We ran PET-OMAD-S (machine-learned potential) on BaCaW2O8 (space group I-4) and found that its incompressibility is 69 GPa.
When Mg2Hg2Se3Te (space group R3m) is calculated with PET-OMAD-S (machine-learned potential), the incompressibility is 44 GPa.
We ran DFT-HSE06 on SnCoO2 (space group P63/mmc) and found that its incompressibility is 171 GPa.
When Al2La2SeS3 (space group Pm) is calculated with HISS, the incompressibility is 52 GPa.
We ran DFT (LDA) on PbInScCl6 (space group P312) (remark: doubtful: it relaxed to a cell whose proportions differ from the given one's by over 8%) and found that its incompressibility is 24 GPa.
We ran DFT-PBEsol on CuZrMg (space group P4/nmm) and found that its incompressibility is 72 GPa.
When Ru2ZrHfP2 (space group P-4m2) is calculated with DFT-PBEsol, the incompressibility is 176 GPa.
When Zn2Cd3Se4Te (space group Cm) is calculated with MACE-MPA-0 (machine-learned potential), the incompressibility is 44 GPa.
We ran DFT-PBEsol on InSrBa2 (space group P4mm) and found that its incompressibility is 14 GPa.
We ran DFT-HSE06 on InGaNBi (space group P3m1) and found that its incompressibility is 36 GPa.
When Cs2Na2Cd2Te3Se (space group C2) is calculated with PET-OMAD-S (machine-learned potential), the incompressibility is 17 GPa.
When AuAgCs4PAs (space group Cm) is calculated with DFT-PBEsol, the incompressibility is 19 GPa.
We ran DFT-PBEsol on Al2InAs2Sb (space group Cm) and found that its incompressibility is 59 GPa.
When AuHgPd2Sc2 (space group Amm2) is calculated with DFT-PBEsol, the incompressibility is 130 GPa.
We ran DFT-PBEsol on Rh2Ga2Ge (space group P-3m1) and found that its incompressibility is 158 GPa.
We ran DFT-PBEsol on Bi2SrBa3O (space group Immm) and found that its incompressibility is 38 GPa.
When InZr4Sc (space group Cmmm) is calculated with DFT-r2SCAN, the incompressibility is 82 GPa.
We ran GFN1-xTB (tight binding) on Al5P2SbAs2 (space group C2) and found that its incompressibility is 70 GPa.
When Ta2NbB4 (space group Immm) is calculated with DFT-PBEsol, the incompressibility is 304 GPa.
When ZnCd2S2Te (space group P3m1) is calculated with PET-OMAD-S (machine-learned potential), the incompressibility is 53 GPa.
We ran DFT-PBEsol on Al2GaBN4 (space group I-4) and found that its incompressibility is 231 GPa.
When Al2CuMo (space group P4/mmm) is calculated with PET-OMat-S (machine-learned potential), the incompressibility is 147 GPa.
When Ga2InNi3Fe3Nb3 (space group Imm2) is calculated with DFT-PBEsol, the incompressibility is 194 GPa.
When HgAg2SiSe3Te (space group Cm) is calculated with DFT-PBEsol, the incompressibility is 47 GPa.
We ran DFT-PBEsol on Au2Nb3Ti3 (space group R32) and found that its incompressibility is 180 GPa.
When CoCu5 (space group P4/mmm) is calculated with DFT-PBEsol, the incompressibility is 178 GPa.
When RhHfLiSi (space group F-43m) is calculated with PET-OMAD-S (machine-learned potential), the incompressibility is 153 GPa.
When Al3PAs2 (space group I4/mmm) is calculated with MACE-MPA-0 (machine-learned potential), the incompressibility is 87 GPa.
When Hg3CdMgSe5 (space group R3m) is calculated with DFT-PBEsol, the incompressibility is 50 GPa.
When TaNiCo (space group P63/mmc) is calculated with DFT-PBEsol, the incompressibility is 246 GPa.
We ran DFT-PBEsol on RuTe2 (space group Pa-3) (P = 3 GPa) and found that its incompressibility is 147 GPa.
When NiFeCo2Zr8 (space group P422) is calculated with PET-OMat-S (machine-learned potential), the incompressibility is 112 GPa.